[r²SCAN+rVV10] Cs6H2Pd in P-3m1 (remark: the magnetic order is undecided): largest atomic moment = 0.02 μB, magnetisation = 0.01 T, size of the spin polarisation at Fermi level = 5 %
[r²SCAN] Mg2N3Nb in Cmcm, no spin: density = 4.15 g/cm³, cohesive energy = 5.26 eV/atom